{"formula": "Ni4CuAl5", "sg": "P4/mmm, No. 123", "xc": "r²SCAN", "cell volume per atom [Å³ per atom]": 11.9}
{"formula": "Fe5C2", "sg": "C2/c", "xc": "GGA-PBEsol", "cell volume per atom [Å³ per atom]": 8.8}
{"formula": "K2AgAuTe2", "sg": "P-6m2, No. 187", "xc": "r²SCAN", "cell volume per atom [Å³ per atom]": 31.6}
{"formula": "CrPdAs", "sg": "Pnma, No. 62", "xc": "MACE-MPA-0 (machine-learned potential)", "cell volume per atom [Å³ per atom]": 15.8}